Simulation summary

orthorhombic NbVPt8 in Cmmm, no. 65 | HSE06 | density of states within about 0.2 eV of the Fermi level: 0.555 states/eV per atom
tetragonal CaHfAu2 in P4/mmm, no. 123 | PBEsol | density of states within about 0.2 eV of the Fermi level: 0.796 states/eV per atom | mean Fermi velocity: 3.813 10⁵ m/s | shear modulus (Hill average): 32.05 GPa | Young's modulus (Hill average): 85.87 GPa | elastic constant C11: 113.0 GPa | elastic constant C12: 82.43 GPa
hexagonal Sr2NiAl2Ga in P-6m2, no. 187, on the lattice of Sr2PdAl2Ga | BLYP | density of states within about 0.2 eV of the Fermi level: 0.760 states/eV per atom
monoclinic V4Mo2N3 in C2, no. 5 | PBEsol+SOC | density of states within about 0.2 eV of the Fermi level: 0.798 states/eV per atom
orthorhombic BaAuInGa2 in Imm2, no. 44 | PBEsol | density of states within about 0.2 eV of the Fermi level: 0.403 states/eV per atom | shear modulus (Hill average): 27.57 GPa | Young's modulus (Hill average): 71.76 GPa | Drude plasma energy (mean over directions): 5.163 eV | resistivity times mean free path, ρλ (mean over directions): 14.45 10⁻¹⁶ Ω m² | Poisson's ratio (Hill average): 0.302
rhombohedral BaNiLiGa in R3m, no. 160 | rSCAN | density of states within about 0.2 eV of the Fermi level: 0.769 states/eV per atom | mean Fermi velocity: 3.082 10⁵ m/s
orthorhombic V5Mg in Cmmm, no. 65 | HSE06 | density of states within about 0.2 eV of the Fermi level: 0.588 states/eV per atom
fluorite-type PtSn2 in Fm-3m, +2% biaxial strain in the (111) plane, other dimensions held | OFR2 | density of states within about 0.2 eV of the Fermi level: 0.357 states/eV per atom | mean Fermi velocity: 8.756 10⁵ m/s | energy relative to the unstrained cell: 12.86 meV/atom | mean in-plane stress, positive in tension: 4.453 GPa
D019 WCo3 in P63/mmc, -3% biaxial strain in the (0001) plane, other dimensions held | PBEsol+SOC | density of states within about 0.2 eV of the Fermi level: 0.858 states/eV per atom | largest spin moment on one atom: 0.240 μB | largest orbital moment on one atom, in size: 0.008 μB
orthorhombic Nb3V2Cr in Cmmm, no. 65, +3.6% biaxial strain in the (001) plane, other dimensions held | optB88-vdW | density of states within about 0.2 eV of the Fermi level: 1.535 states/eV per atom
tetragonal BaCdIn3 in I-4m2, no. 119 | PBEsol | density of states within about 0.2 eV of the Fermi level: 0.328 states/eV per atom
tetragonal YRu2Ga2C in P4/mmm, no. 123, on the lattice of YFe2Ga2C | LDA | density of states within about 0.2 eV of the Fermi level: 0.481 states/eV per atom